1. In₃NiRh₂Y₃ (101̄0) surface (space group #189), t_film = 6.4 Å: HSE06 (remark: doubtful: it includes the strain energy of another functional's geometry) surface energy 1.38 J/m2